Simulation summary

Within PBEsol, a single Cu adatom on W(110) with Ge in a quarter of its top layer (remark: not checked against measurements; the added element's arrangement is assumed) is found to have a hopping barrier along the easiest diffusion direction of 0.608 eV and an Ea for exchange with a surface atom of 0.446 eV. The reaction O-H* + SiMe3(NMe2) → O-SiMe3* + HNMe2 (SiMe3(NMe2) = (dimethylamino)trimethylsilane) on amorphous HfO2 with 6.7 OH per nm² (1.19 nm² cell, gas at 10 Pa) was studied in transition-state theory on HSE06-D3(BJ)//r²SCAN+rVV10 (remark: r2SCAN+rVV10 missed its lab check on sticking probabilities; one patch of a glass that a learned potential made; other bonds change too), where its log10 of the net rate per site in s⁻¹ at 150 °C, ignoring competing reactions equals 0.2, its log10 of the net rate per site in s⁻¹ at 250 °C, ignoring competing reactions equals -0.5, its log10 of the net rate per site in s⁻¹ at 350 °C, ignoring competing reactions equals -1.0 and its log10 of the net rate per site in s⁻¹ at 450 °C, ignoring competing reactions equals -1.3. WCl6 on the bare iridium (111) surface (associative (non-dissociative) adsorption at 0.98 nm⁻²) was studied in r²SCAN+rVV10 (remark: at best metastable, as a reacted form is lower in r2SCAN+rVV10), where its deformation energy of the surface equals 0.51 eV, its E_def(adsorbate) equals 4.54 eV, its interaction energy of the deformed adsorbate and surface equals -8.17 eV and its ΔEc,nl on adsorption (nonlocal dispersion term) equals -1.09 eV. solid Co(cod)(C5H5) (molecular crystal, space group P21/c, Z = 4 in the primitive cell) was studied in r²SCAN-D4//rev-vdW-DF2 (remark: the same calculation in rev-vdW-DF2 missed its lab check on differences between like compounds; melting and decomposition are ignored; this method overstates metal-organics' vapor pressures, on average over tenfold; a very soft mode may overstate the entropy and pressure), where its log10 of the vapor pressure in Pa at 25 °C equals 0.3, its log10 of the vapor pressure in Pa at 50 °C equals 1.5, its log10 of the vapor pressure in Pa at 100 °C equals 3.4, its log10 of the vapor pressure in Pa at 150 °C equals 4.9 and its temperature at which the vapour pressure of the solid reaches 1 Torr equals 338 K. Within PBEsol, Ru(0001) with Sn in a quarter of its top layer (remark: the added element's arrangement is assumed) is found to have an electron work function of 4.64 eV. Within HSE06-D3(BJ)//r²SCAN+rVV10, the reaction SiH2CH3* → SiH2* + CH3* (decomposition of an adsorbed fragment; the group's CH3 moves to a surface Ge atom that is two bonds from its site, and its Si atom bonds to a surface Ge atom that is two bonds from its site) at the two atoms of one dimer (Ge-SiH2CH3 and Ge-H) on otherwise clean Si(001)-2×1, with its top layer of Ge (2.36 nm² cell) (remark: r2SCAN+rVV10 missed its lab check on barriers; a state with two lone dangling bonds may have a lower, spin-polarized form; a structure isn't fully relaxed) is found to have a ΔE‡ of 1.71 eV and a reverse barrier height Eb,rev of 1.52 eV. Within r²SCAN, MgIr2 (space group P63/mmc) (r2SCAN structure) is found to have a ⟨vF⟩ of 4.64 ×10⁵ m/s. initially bare α-quartz SiO2(0001), closed by siloxane bridges, after adsorbing 3.5 HBr per nm² (1.44 nm² cell) was studied in r²SCAN+rVV10 (remark: a rebuilt layer, which a real surface needn't reach; from a provisional projection), where its mean ICOHP per H-O bond, added H with 1 O neighbors equals -9.10 eV and its avg. H-O bond order from ICOBI, added H on 1 O equals 0.77. one Au atom on free-standing graphene with a divacancy whose 4 rim atoms are replaced by N was studied in HSE06+rVV10 on r²SCAN+rVV10 geometries (remark: the same calculation in r2SCAN+rVV10 missed its lab check), where its adsorption energy at the most stable site, relative to the isolated atom (positive = bound) equals 3.37 eV and its ΔE at the most stable site, relative to an adatom on the defect-free sheet equals -3.06 eV. gaseous ZnCl2 (partial pressure 10 Pa in 100 Pa of N2) was studied in unimolecular rate theory on ωB97M(2)//PBE0-D3(BJ) (remark: the same calculation in ωB97M-V missed its lab check on main-group rates), where its log k upper limit (base 10, k in s⁻¹) for total one-step unimolecular decomposition at 100 °C equals -47.8, its log k upper limit (base 10, k in s⁻¹) for total one-step unimolecular decomposition at 200 °C equals -35.4, its log k upper limit (base 10, k in s⁻¹) for total one-step unimolecular decomposition at 300 °C equals -27.4 and its log k upper limit (base 10, k in s⁻¹) for total one-step unimolecular decomposition at 400 °C equals -21.8. Within scalar-relativistic Hartree-Fock, the Na + Pt system (two neutral atoms in free space) (lowest state found, head-on (180° c.m. scattering), c.m. energies) (remark: not checked against measurements) is found to have a classical turning point at 300 eV of 0.765 Å, a classical turning point at 1000 eV of 0.540 Å and a classical turning point at 3000 eV of 0.3711 Å. An O atom (bonded to 1 In, 1 Ga and 1 Zn at 1.83 to 2.05 Å) in low-density amorphous InGaZnO4 (4.75 g/cm³) (sample 1, generated by quenching, no defect introduced) was studied in LAK on r²SCAN geometries (remark: such values missed their lab check; a learned potential made the glass), where its ¹⁷O quadrupole coupling C_Q (eQV_zz/h) equals 3.99 MHz.